ZnCuPdLa in R3m, no. 160, Al replacing Zn, 1 in 8 by hybrid DFT (HSE06) → substitution energy -0.45 eV
RuCs₂Cl₆ in Fm3̄m, no. 225 by MGGAC → largest spin moment on one atom 1.519 μB